| Crystal | Space group | Case | Theory | Volume [Å3/atom] |
|---|---|---|---|---|
| SiGe7 | P-4m2 | uniaxial strain ∥ [001]: +3% | MACE-MPA-0 (machine-learned potential) | 23.2 |